Calculated properties

We ran PBEsol ΔSCF on r2SCAN+rVV10 geometries on a surface O atom (bonded to H and Zn, and to Zn of the adsorbate; 0.7 Å above the adsorbate-free surface's top heavy atom) beside the adsorbed product of the step O-ZnEt* + OH → O-Zn(OH)* + Et (earlier: ZnEt2 binds at O-H and loses Et as C2H6) on hydroxylated (0001) surface of wurtzite ZnO with 5.6 bridging OH groups per nm² (coverage 0.92 per nm²) (remark: its lab check passed, but had no case like this; the slab has an unscreened polarization field; the slab's own field lowers the top's lines by roughly 0.2 eV against the substrate's; the product may have lower forms) and found that its core-level O 1s binding energy (from the vacuum level of the adsorbate-free surface, calibrated to one measured line) is 535.21 eV and its core-level O 1s binding-energy shift (relative to the substrate's own line) is 1.68 eV.
When Cl_{O}-Al_{Zr} in monoclinic ZrO2 [P21/c] (in its lowest form at each charge) is calculated with DD-r2SCAN (remark: not checked against measurements), the relaxation volume (charge -1, Fermi level at the valence band top) is 8.6 Å³ and the relaxation volume (charge -1, Fermi level at the conduction band bottom) is 8.3 Å³.